ωB97X-D3(BJ) run on gaseous As(OH)(OiPr)2⁻, doublet, in loosely held pieces, anion of: hydroxydiisopropoxyarsine finished: minimum As-O distance = 1.682 Å